1. tetragonal copper(I) sulfide, Cr-on-Cu substitution: r2SCAN with HSE06 band edges unpaired-spin count for q = +1 4, unpaired-spin count for q = 0 5
2. BaSi2O5 [Pnma], La on Ba's site: r2SCAN with HSE06 band edges (remark: further charges may be stable) unpaired-spin count for q = +1 0.00, unpaired-spin count for q = 0 1
3. tungsten oxytetrafluoride [I4, tetragonal], Cl-on-O substitution: r2SCAN+rVV10 with HSE06 band edges (remark: further charges may be stable) unpaired-spin count for q = +1 0.00, unpaired-spin count for q = 0 1
4. BeAs2 [C2/c], As vacancy, site 4e at 0 0.07 0.25: r2SCAN with HSE06 band edges (remark: further charges may be stable) unpaired-spin count for q = +1 0.00, unpaired-spin count for q = 0 1